{"compound": "SnTiBa2O6", "space_group": "P4/mmm", "method": "HSEsol", "remark": "doubtful: the step to a band edge, which was taken from another method's bands, may not hold here", "theoretical min. direct gap [eV]": 4.329}
{"compound": "ordered In0.5Ga0.5S", "space_group": "P-6m2", "method": "r²SCAN+D3(BJ)", "theoretical min. direct gap [eV]": 1.418}